{"compound": "Li2PdSb(100)", "space_group": "F-43m, cubic", "system": "half a layer of LiPd termination above LiSb", "method": "r²SCAN", "E_surf [J m-2]": 0.95}
{"compound": "Ba2TiIrO6", "space_group": "Fm-3m", "system": "(111) surface, ending in half a plane of Ir over BaO3", "method": "r²SCAN", "E_surf [J m-2]": 1.48}
{"compound": "YMg4Cu", "space_group": "Cmmm", "system": "(100) surface, ending in 2 Mg over 2 Mg, Y, 2 Cu and 2 Mg", "method": "r²SCAN", "E_surf [J m-2]": 0.99}
{"compound": "Ge6Tc7U4(100)", "space_group": "Im-3m, cubic", "system": "half a layer of U4Tc2 termination above Ge", "method": "r²SCAN", "E_surf [J m-2]": 2.28}
{"compound": "Hf3NSi(100)", "space_group": "Cmcm, orthorhombic", "system": "Hf3NSi termination above Hf3NSi", "method": "r²SCAN", "E_surf [J m-2]": 2.57}
{"compound": "IrLi2Si3(0001)", "space_group": "P63/mmc, hexagonal", "system": "half a layer of Si termination above Li", "method": "r²SCAN", "E_surf [J m-2]": 1.70}
{"compound": "Fe3GeSn(10-11)", "space_group": "R-3m, rhombohedral", "system": "FeGe termination above Sn", "method": "r²SCAN", "E_surf [J m-2]": 1.21}
{"compound": "IrIn2", "space_group": "Fddd", "system": "(011) surface, ending in In over Ir", "method": "r²SCAN", "E_surf [J m-2]": 0.85}
{"compound": "Ni3Pd2(01-12)", "space_group": "R-3m, rhombohedral", "system": "Pd termination above Ni", "method": "r²SCAN", "E_surf [J m-2]": 1.62}
{"compound": "CrB-type AlHf(001)", "space_group": "Cmcm, orthorhombic", "system": "AlHf termination above AlHf", "method": "r²SCAN", "E_surf [J m-2]": 1.92}
{"compound": "CuNb2O6", "space_group": "Pbcn", "system": "(100) surface, ending in half a plane of Cu over O", "method": "r²SCAN", "E_surf [J m-2]": 0.78}
{"compound": "BeCd3Te4(001)", "space_group": "I-42m, tetragonal", "system": "half a layer of Cd termination above 2 Te", "method": "r²SCAN+rVV10", "E_surf [J m-2]": 0.54}
{"compound": "O12Sc6V(21-34)", "space_group": "R-3, rhombohedral", "system": "ScO3 termination above Sc4VO6", "method": "r²SCAN", "E_surf [J m-2]": 1.04}
{"compound": "In2Pt(110)", "space_group": "Fm-3m, cubic", "system": "half a layer of In2Pt termination above In2Pt", "method": "r²SCAN", "E_surf [J m-2]": 1.01}
{"compound": "B1 OZn(311)", "system": "half a layer of O termination above Zn", "method": "r²SCAN", "E_surf [J m-2]": 1.18}
{"compound": "LaAu3In4", "space_group": "P4/mmm", "system": "(112) surface, ending in Au over 2 In", "method": "r²SCAN", "E_surf [J m-2]": 0.74}